Simulation summary

- B4 zinc oxide, N at the O position, charge state q = 0, spin S = 1/2, defect density 1×10²⁰ cm⁻³: PBEsol (partly with r2SCAN force constants) + T-matrix and Boltzmann transport (remark: the same calculation in r2SCAN missed its lab check; leaves out scattering by the defect's spin or reorientation; the change in the bonds probably reaches beyond the atoms calculated; the longest shear waves are probably too slow; sensitive to a small gap between the defect's levels) mean phonon scattering rate at 0.5 THz due solely to defect-induced IFC changes 0.015 ns⁻¹, mean phonon scattering rate at 1 THz due solely to defect-induced IFC changes 0.26 ns⁻¹
- amorphous In-Ga-Zn-O (In:Ga:Zn = 1:1:4), Zn atom (bonded to 4 O; 3.13 Å from the defect) at an O vacancy holding one H (charge +1; as H on metal; the missing O was bonded to 2 Ga and 2 Zn; nearest metals Ga at 1.8 Å, Ga at 1.9 Å, Zn at 2.5 Å, Zn at 2.7 Å and Zn at 3.3 Å): DFT (r2SCAN) (remark: such values missed their lab check; a learned potential made the glass; includes a lasting rearrangement of the glass; the sign means little, as η is near 1) ⁶⁷Zn NMR quadrupolar coupling parameter C_Q 22.1 MHz, η (EFG) 0.90
- clean rutile SnO2 (110) surface, ordered monolayer of the carboxylic acid C9H18O2 (R-COOH → RCOO* + H*, R = octyl, H* on a surface anion), 4.66 molecules per square nanometre, with 2 in the computational cell: rev-vdW-DF2 (remark: sensitive to the slab's thickness; not every molecule is bonded to the surface; protons moved, so the layer isn't quite the equation's product) no. of gauche bonds in tails 0 per cell, average number of bonds between adsorbate and surface, N_b 1 per molecule, average O(molecule)–Sn(surface) bond distance 2.17 angstrom
- ZnF2(110) surface, reaction Zn* + 2 F* + 2 Hacnac(g) → Zn vacancy + Zn(acnac)2(g) + 2 HF(g) (acnac = 4-iminopent-2-en-2-olate) at a top Zn atom (originally bonded to 5 F), A = 1.65 nm² per surface cell: r2SCAN+rVV10 (remark: this method missed its lab check on which materials etch) overall reaction energy per atom removed 3.06 eV